Calculations on Fr2HfH6 (space group P-3m1) with r2SCAN yield a formation energy of -0.17 eV per atom.